Calculated properties

r²SCAN predicts that tetragonal Pd4GaAl4 (P-4c2, #116) has a ΔEf of -0.56 eV per atom.
r²SCAN predicts that langasite-type La3Ga5GeO14(11-21) surface has an E_surf of 1.10 J m⁻².
r²SCAN gives cubic Sc6Hf2N7 (Fm-3m, #225) a ΔEf of -2.02 eV per atom.
r²SCAN+rVV10 predicts that monoclinic CaBiO2Cl(100) surface (P21/m, #11) has an E_vac − E_VBM of 6.37 eV.
r²SCAN predicts that rhombohedral Ti6GaC (R-3, #148) has an atomic volume of 15.5 A^3/atom.
r²SCAN gives Pt2GaO6 (P42/mnm) a crystal density of 9.75 g/cc, an E_hull (compound itself excluded from the hull) of -7 meV per atom, a cohesive energy (E_coh) of 4.48 eV per atom and a N(EF) of 0.36 per eV per atom.
r²SCAN+D4 predicts that rhombohedral YGaSe2 (R-3m, #166) has a total magnetic moment per atom of 0.00 Bohr magnetons per atom.
r²SCAN+rVV10, without spin-orbit coupling, over all directions gives Dy3CdO2(BH4)2Br4F (P3) an electron effective mass m* of 0.61 m₀.